{"formula": "SiO2 layer on Si0.75Ge0.25(001) strained to match silicon in-plane", "case": "Si dangling bond (backed by two Si and one Ge, a centre of the Pb family) near the interface, 0.9 Å into the Si0.75Ge0.25 from interface 1, total charge 0, reaction: Si-H + H′2 → Si-H′ + HH′", "xc": "HSE06", "remark": "one path at one site in one model; this method missed its lab check", "energy of the initial state relative to the neutral passivated site alone and H2 in the gas [eV]": 0.14, "energy of the transition state relative to the neutral passivated site alone and H2 in the gas [eV]": 2.67, "energy of the final state relative to the neutral passivated site alone and H2 in the gas [eV]": 0.25}
{"formula": "Al(111) with 0.9×10¹⁴ F/cm² on its terrace", "case": "etch step *AlF + *F → AlF2(g) (the Al is an adatom, and takes F from the terrace), 1.10 nm² slab cell", "xc": "rev-vdW-DF2//r2SCAN+rVV10", "remark": "not checked against measurements; the initial surface has a lower form; the open-shell product is less sure", "reaction energy (to the separated products) [eV]": 1.47}
{"formula": "gas-phase dissociative ionization e⁻ + triaz → CH3CHNNNCH(CH3)2⁺ + CH3 + 2 e⁻", "case": "parent molecule: the neutral radical of the 1,3-diisopropyltriazenido ligand", "xc": "ωB97M-V//ωB97X-D3(BJ)", "remark": "not checked against measurements", "thermochemical threshold energy at 0 K [eV]": 9.23}
{"formula": "amorphous indium gallium zinc oxide with an atomic ratio of In:Ga:Zn = 10:1:1", "case": "O atom (bonded to 3 In and 1 Zn; 3.91 Å from the defect) at an O vacancy (charge 0; the missing O was bonded to 3 In; nearest metals In at 2.0 Å, In at 2.1 Å, In at 2.3 Å, In at 2.9 Å and Zn at 3.2 Å)", "xc": "LAK on r2SCAN geometries", "remark": "such values missed their lab check; a learned potential made the glass; it may ionize in a larger cell", "quadrupole coupling C_Q of ¹⁷O [MHz]": 1.99}
{"formula": "a-InGaZnO4 functionalized with OH at 6.9 groups/nm²", "case": "C atom (bonded to 2 H, C and In; one of 3 alike) of intact adsorbed InEt3, coverage = 0.86/nm2", "xc": "HSE06 ΔSCF on r2SCAN+rVV10 geometries", "remark": "its lab check passed, but had no case like this; one small patch, and a learned potential made the glass; the surface is metastable, as it has a lower form", "core-level C 1s binding energy (from the vacuum level of the adsorbate-free surface, calibrated to one measured line) [eV]": 288.19}
{"formula": "N occupying the oxygen site in amorphous 2:2:1 In-Ga-Zn oxide", "case": "O site originally coordinated by two Ga at 1.83 and 1.87 Å and one In at 2.19 Å", "xc": "HSE06", "remark": "a learned potential made the glass; not checked against measurements, and a related check on crystals missed; one site in one model", "transition level above valence band (+1/-1) [eV]": 1.79}
{"formula": "neutral hydrolysis of the Si–C bond of the SiC or SiCO model cluster Si(OH)3-CH(SiH3)2 in water", "case": "associative reaction in pure water with 3 more waters included explicitly", "xc": "PBE0-D3(BJ)/SMD//B3LYP-D4", "remark": "this method missed its lab check; in ωB97M-V/SMD it lies below a neighboring minimum, so is no barrier from that side", "Gibbs energy of the first transition state relative to the separated reactants (Si-O forms and 2 H transfers, 25 °C) [kJ/mol]": 92.5}
{"formula": "O vacancy near the amorphous Al2O3/amorphous InGaZnO4 interface", "case": "at a depth of 6.4 Å in amorphous InGaZnO4 from interface 1, with 2 In and 2 Zn nearest neighbors, E_F = E_VBM of a-InGaZnO4, relative to molecular O2", "xc": "r²SCAN", "remark": "one site in one model; not checked against measurements", "formation energy (charge 0) [eV]": 3.24}